- monoclinic Sn5O6 [#14]: PBEsol electron effective mass m* 0.61 m₀
- cubic ZrCaO3 [#221], in the unit cell of CaTiO3: LDA (VWN) electron effective mass m* 0.44 m₀
- rhombohedral AgNaCl2 [#166]: PBE+D3(BJ) electron effective mass m* 0.35 m₀
- monoclinic Ti3HfO8 [#12], uniaxially strained by -0.75% along [001]: GFN1-xTB (tight binding) (remark: doubtful) electron effective mass m* 1.30 m₀
- Sn2SSe3 [P-3m1]: PBE+D3(BJ) electron effective mass m* 0.30 m₀
- Pb4Se3Te [C2/m]: PBEsol (remark: doubtful) electron effective mass m* 0.11 m₀
- rhombohedral TiAl2SrO6 [#155]: r2SCAN electron effective mass m* 1.51 m₀
- rhombohedral Pb4GeSeTe4 [#160]: PBEsol (remark: doubtful) electron effective mass m* 0.12 m₀
- orthorhombic SbSBr [#62], in the unit cell of SbSI: LDA electron effective mass m* 0.44 m₀
- Pb2ZrHfO6 [R3m]: RPBE electron effective mass m* 0.36 m₀
- monoclinic Al2Ga4P5Sb [#8], (010)-plane biaxial strain: -0.8%: vdW-DF-C09 electron effective mass m* 0.20 m₀
- 24R-SiC [R3m]: PBEsol electron effective mass m* 0.45 m₀ [expt.: SiC (phase not stated): electron mass = 0.6 m_e (mean value)]
- rhombohedral SnCd2GeO6 [#146], (0001)-plane biaxial strain: +0.8%: PBE electron effective mass m* 0.16 m₀
- trigonal AlGaCu2O4 [#164], uniaxially strained by +1% along [11-20]: revTPSS electron effective mass m* 0.54 m₀
- BaGeO2, atomically thin sheet, in the unit cell of PbGeO2: PBE electron effective mass m* 1.19 m₀
- orthorhombic Al3AsSb2 [#44]: WC (remark: doubtful) electron effective mass m* 0.09 m₀